C$_2$H$_2$N$_3$ monoanion in an aqueous medium, singlet; ligand, in any protonation state: 1,2,4-triazole by B3LYP-D4/C-PCM with no outer waters → highest normal-mode frequency (harmonic) 3214 cm^-1
H interstitial in amorphous In-Ga-Zn-O (In:Ga:Zn = 1:3:2), 168-atom sample no. 7 by r²SCAN + transition-state theory (remark: a learned potential made the glass; the activation energy is too high, to judge by measurements) → activation energy for defect diffusion (charge +1, 100–400 °C) 1.06 eV, log10 of the frequency factor D$_0$ for diffusion in cm²/s, charge +1, 100–400 °C -1.7
amorphous In-Ga-Zn oxide (In:Ga:Zn = 2:2:1), O atom (bonded to 2 In, 1 Ga and 1 Zn; 3.92 Å from the defect) at interstitial H (charge -1; as a hydroxyl; nearest metals In at 2.6 Å, In at 2.6 Å, In at 2.8 Å, Zn at 3.1 Å and In at 3.2 Å) by LAK on r²SCAN geometries (remark: such values missed their lab check; a learned potential made the glass; metals trap two of the electrons, and in HSE06 such forms are almost never as stable as charge +1; includes a lasting rearrangement of the glass; the sign means little, as η is near 1) → oxygen-17 quadrupolar coupling C_Q 2.92 MHz
5-atom W cluster on single-layer hexagonal BN, lowest heaped or upright form by r²SCAN+rVV10 → closest W···W contact within the cluster 2.27 Å, shortest distance to a surface N atom 2.31 Å, net atomic charge summed over the cluster, Bader method 0.46 e, Hirshfeld net spin population N↑ − N↓ of the cluster 1.9 μB, adhesion energy relative to the free cluster frozen in its supported geometry (positive = bound) 1.83 eV
Al in place of one Si atom 5.4 Å below the Si-terminated C49-TiSi2(021) surface, axes a < c < b by r²SCAN+rVV10 on rescaled rev-vdW-DF2 geometries (remark: the same calculation in rev-vdW-DF2 missed its lab check on pure metals; the real surface would probably be partly covered by its own adatoms) → E$_f$(Al_Si) with respect to solid Al and Si 0.30 eV
hexagonal ZnO (P63mc) with Mg substituting for 2.78% of the Zn atoms (1.2×10²¹ cm⁻³), periodic array of neutral dopants, at the undoped r2SCAN lattice, no spin-orbit coupling by r²SCAN (remark: not checked against measurements) → calculated bandgap of the undoped material 1.232 eV, calculated E$_{LUMO}$ − E$_{HOMO}$ of the doped cell over the sampled k-points 1.298 eV
Al-substituted m-phase ZrO$_2$ (P21/c) with an Al cation fraction of 6.25% and a compensating O-vacancy fraction of 1.56%, clamped to the polar phase's (001) plane at +1% biaxial strain, in its own lowest orientation, one quasi-random Zr30Al2O63 cell by r²SCAN+rVV10 → density 5.710 g/cc, effective polar phonon frequency 356 cm^-1
dimolybdenum carbide in Pbcn, No. 60, vacancy-mediated migration of Cu, on Mo's site, paired with a vacancy of Mo, axes a < c < b by r²SCAN (remark: this method missed its lab check) → activation energy of diffusion at a fixed vacancy concentration 2.51 eV
the reaction SiICH3* → SiCH3* + I* on Si-terminated hexagonal MoSi2(10-11) by optB88-vdW//rev-vdW-DF2 (remark: not checked against measurements; the surface itself rearranges) → surface reaction energy ΔE, each adsorbate in its own cell -0.49 eV
gaseous HfPhCl3, name: trichloro(phenyl)hafnium by ωB97M-V without VV10//ωB97X-D3(BJ) (remark: not checked against measurements) → mean static electronic polarizability volume α′ 22.7 Å³
CH$_3$CHCH$_2$(ads) → CH$_2$CHCH$_2$(ads) + H(ads) on NiAl(110) with mixed Al/Ni termination by harmonic transition-state theory on rev-vdW-DF2 (remark: this method missed its lab check on barriers) → decadic logarithm of the forward rate coefficient in s⁻¹ at 200 °C 3.6, decadic logarithm of the forward rate coefficient in s⁻¹ at 300 °C 5.3, decadic logarithm of the forward rate coefficient in s⁻¹ at 400 °C 6.4, log10 of the reverse rate constant in s⁻¹ at 300 °C, per site at unit coverages 6.0, log₁₀ of the surface reaction probability per collision from the gas phase at 300 °C -8.5
La$_3$Sn$_7$ in Cmmm, No. 65, r2SCAN structure, axes a < c < b by LAK + Boltzmann transport with a constant relaxation time (remark: the same calculation in r2SCAN missed its lab check on Hall coefficients for a constant mean free path) → ordinary R$_H$ (B ∥ a, B → 0, 295 K) 2.11 ×10⁻¹⁰ m³/C, initial slope dρ_H/dB of the ordinary Hall resistivity for B ∥ b at 295 K (negative if electron-like) -4.98 ×10⁻¹⁰ m³/C, R$_H$ (ordinary, B → 0, B ∥ c, T = 295 K, negative if electron-like) 10.2 ×10⁻¹⁰ m³/C, ordinary Hall effect (OHE) coefficient averaged over orientations at 295 K (weak field, negative for electrons) 2.46 ×10⁻¹⁰ m³/C